DFT results

crystal & symmetry & system & functional & remark & result \\
\hline
Zn3SSeTe & Imm2 & - & Stillinger-Weber (force field) & - & isotropic shear modulus μ (Hill approximation) 34.41 GPa; VRH Young's modulus 91.12 GPa; νH 0.324; polycrystalline longitudinal sound velocity 5.118 km/s; transverse sound velocity vt of the polycrystalline aggregate 2.611 km/s; Debye temperature derived from elastic moduli 302.6 K \\
Ti2SiWC4 & P3m1 & - & MACE-MPA-0 (machine-learned potential) & - & isotropic shear modulus μ (Hill approximation) 65.33 GPa; VRH Young's modulus 174.7 GPa; elastic stiffness constant C11 275.3 GPa; elastic stiffness constant C12 137.8 GPa; elastic stiffness constant C13 124.8 GPa; elastic stiffness constant C33 285.6 GPa \\
Cs2TlAlCl6 & Fm-3m & on the lattice of Cs2TlRhCl6 & PET-OMAD-S+D3(BJ) (machine-learned potential) & - & isotropic shear modulus μ (Hill approximation) 10.94 GPa; VRH Young's modulus 29.62 GPa; elastic stiffness constant C11 71.38 GPa; elastic stiffness constant C12 14.93 GPa; elastic stiffness constant C44 5.07 GPa; νH 0.354 \\
BaMoS3 & Pm-3m & - & r²SCAN & doubtful & isotropic shear modulus μ (Hill approximation) 37.08 GPa; VRH Young's modulus 98.29 GPa; elastic stiffness constant C11 133.8 GPa; elastic stiffness constant C12 73.75 GPa; νH 0.325; polycrystalline longitudinal sound velocity 5.371 km/s \\
SnAu2F8 & P-1 & - & SevenNet-l3i5+D3(BJ) (machine-learned potential) & - & isotropic shear modulus μ (Hill approximation) 7.14 GPa; VRH Young's modulus 19.27 GPa; νH 0.350 \\
Ni4Au3In3 & P2/m & - & MACE-MPA-0 (machine-learned potential) & - & isotropic shear modulus μ (Hill approximation) 31.07 GPa; VRH Young's modulus 84.52 GPa; νH 0.360; polycrystalline longitudinal sound velocity 3.550 km/s; transverse sound velocity vt of the polycrystalline aggregate 1.661 km/s; Debye temperature derived from elastic moduli 215.4 K \\
TiPt7 & I4/mmm & - & EAM (force field) & - & isotropic shear modulus μ (Hill approximation) 54.50 GPa; VRH Young's modulus 152.4 GPa; elastic stiffness constant C11 300.5 GPa; elastic stiffness constant C12 224.2 GPa; elastic stiffness constant C13 223.7 GPa; elastic stiffness constant C33 297.3 GPa \\
In2B2Al3P7 & R3m & - & GFN1-xTB (tight binding) & - & isotropic shear modulus μ (Hill approximation) 30.31 GPa; VRH Young's modulus 81.25 GPa; elastic stiffness constant C11 116.8 GPa; elastic stiffness constant C12 68.27 GPa; elastic stiffness constant C13 56.47 GPa; elastic stiffness constant C33 172.9 GPa \\
FeCo8 & I4/mmm & - & EAM (force field) & - & isotropic shear modulus μ (Hill approximation) 55.78 GPa; VRH Young's modulus 150.8 GPa; elastic stiffness constant C11 281.9 GPa; elastic stiffness constant C12 76.00 GPa; elastic stiffness constant C13 153.0 GPa; elastic stiffness constant C33 202.6 GPa \\
Pb3O4 & P21/c & - & r²SCAN+rVV10 & - & isotropic shear modulus μ (Hill approximation) 20.11 GPa; VRH Young's modulus 49.09 GPa; νH 0.220 \\
ordered Cs2Rb0.5K0.5Bi & P-6 & - & MACE-MPA-0 (machine-learned potential) & - & isotropic shear modulus μ (Hill approximation) 3.67 GPa; VRH Young's modulus 9.53 GPa; largest normal-mode wavenumber at the simulation cell's Brillouin-zone center 94.64 cm⁻¹; total-energy difference E − E(ordered P-6m2) -1.268 meV atom⁻¹; νH 0.299; polycrystalline longitudinal sound velocity 1.802 km/s \\
Ta2FeSi2 & P4/mbm & - & PET-OMat-S (machine-learned potential) & - & isotropic shear modulus μ (Hill approximation) 112.9 GPa; VRH Young's modulus 286.1 GPa; elastic stiffness constant C11 340.1 GPa; elastic stiffness constant C12 184.2 GPa; elastic stiffness constant C13 123.7 GPa; elastic stiffness constant C33 310.3 GPa \\
TiMn4Mo5 & P4/mmm & - & PET-OMat-S (machine-learned potential) & - & isotropic shear modulus μ (Hill approximation) 61.99 GPa; VRH Young's modulus 167.7 GPa; elastic stiffness constant C11 253.0 GPa; elastic stiffness constant C12 164.5 GPa; elastic stiffness constant C13 153.3 GPa; elastic stiffness constant C33 256.1 GPa \\
Ba3Zn2Ge2 & Immm & - & PET-MAD-S 1.6 (machine-learned potential) & - & isotropic shear modulus μ (Hill approximation) 19.51 GPa; VRH Young's modulus 49.17 GPa; νH 0.260; polycrystalline longitudinal sound velocity 3.374 km/s; transverse sound velocity vt of the polycrystalline aggregate 1.921 km/s; Debye temperature derived from elastic moduli 202.7 K \\
Ca2AlNbO6 & Fm-3m & - & GGA-PBEsol & - & isotropic shear modulus μ (Hill approximation) 109.0 GPa; VRH Young's modulus 273.5 GPa; elastic stiffness constant C11 342.3 GPa; elastic stiffness constant C12 107.7 GPa; elastic stiffness constant C44 103.7 GPa \\
PbGeSi & P-3m1 & - & SevenNet-l3i5 (machine-learned potential) & - & isotropic shear modulus μ (Hill approximation) 9.44 GPa; VRH Young's modulus 26.62 GPa; elastic stiffness constant C11 71.79 GPa; elastic stiffness constant C12 32.62 GPa; elastic stiffness constant C13 36.97 GPa; elastic stiffness constant C33 87.97 GPa \\
TiMoS2Te2 & P-6m2 & - & rev-vdW-DF2 & - & isotropic shear modulus μ (Hill approximation) 23.12 GPa; VRH Young's modulus 59.45 GPa; elastic stiffness constant C11 120.3 GPa; elastic stiffness constant C12 42.88 GPa; elastic stiffness constant C13 21.12 GPa; elastic stiffness constant C33 51.31 GPa \\
FeCoPtAu5 & Pmm2 & - & EAM (force field) & - & isotropic shear modulus μ (Hill approximation) 44.19 GPa; VRH Young's modulus 122.7 GPa; νH 0.389; polycrystalline longitudinal sound velocity 3.708 km/s; transverse sound velocity vt of the polycrystalline aggregate 1.582 km/s; Debye temperature derived from elastic moduli 214.8 K \\
Ba4AgAu2Bi & R-3m & - & PET-OMat-S (machine-learned potential) & - & isotropic shear modulus μ (Hill approximation) 9.61 GPa; VRH Young's modulus 25.38 GPa; elastic stiffness constant C11 42.23 GPa; elastic stiffness constant C12 23.58 GPa; elastic stiffness constant C13 17.92 GPa; elastic stiffness constant C33 23.59 GPa \\
Co3Pt2PdNi6 & Pmm2 & - & SevenNet-l3i5 (machine-learned potential) & - & isotropic shear modulus μ (Hill approximation) 82.52 GPa; VRH Young's modulus 219.0 GPa; νH 0.327; polycrystalline longitudinal sound velocity 5.248 km/s; transverse sound velocity vt of the polycrystalline aggregate 2.662 km/s; Debye temperature derived from elastic moduli 386.0 K \\
Lu3O4I & P4/mmm & fixed Lu3O4At cell & r²SCAN & - & isotropic shear modulus μ (Hill approximation) 29.16 GPa; VRH Young's modulus 74.18 GPa; elastic stiffness constant C11 194.5 GPa; elastic stiffness constant C12 63.32 GPa; elastic stiffness constant C13 4.85 GPa \\
YPS & Pnma & - & PET-OMAD-S (machine-learned potential) & - & isotropic shear modulus μ (Hill approximation) 60.89 GPa; VRH Young's modulus 148.4 GPa; νH 0.219; polycrystalline longitudinal sound velocity 6.166 km/s; transverse sound velocity vt of the polycrystalline aggregate 3.700 km/s; Debye temperature derived from elastic moduli 457.4 K \\
AgAlSnTe4 & I-4 & - & MACE-MPA-0 (machine-learned potential) & - & isotropic shear modulus μ (Hill approximation) 12.70 GPa; VRH Young's modulus 32.58 GPa; elastic stiffness constant C11 33.85 GPa; elastic stiffness constant C12 17.39 GPa; elastic stiffness constant C13 21.39 GPa; elastic stiffness constant C33 37.65 GPa \\
Ni2Cu4Al & R3m & - & PET-OMat-S (machine-learned potential) & - & isotropic shear modulus μ (Hill approximation) 56.17 GPa; VRH Young's modulus 149.5 GPa; elastic stiffness constant C11 232.5 GPa; elastic stiffness constant C12 104.4 GPa; elastic stiffness constant C13 94.28 GPa; elastic stiffness constant C33 272.8 GPa \\